At the ωB97M-V/SMD//B3LYP-D4 level, the first transition state in the aqueous cleavage of the Si-N bond of Si(OH)3-N(SiH3)2 (a cluster model of silicon nitride) by water (helped by H2SO4) (3 further explicit waters, etchant at 1 mol/L, its parts already together, associative path; at this point: Si-O forms) shows a Si-N Wiberg bond order (bond to the leaving group) of 0.51, a partial charge on the central Si from IAO population analysis of 1.86 e, a leaving-nitrogen IAO charge of -1.11 e and a Wiberg bond order (WBO) of the forming silicon–oxygen bond of 0.18.